Calculations on hexagonal MoNi₅ intermetallic (No. 189) with OFR2 yield an atomic volume of 11 Å³/atom.

With WC, we obtain for Ni9ZnSb2 (P4/mmm) a magnetic moment per atom of 0.0 Bohr magnetons per atom.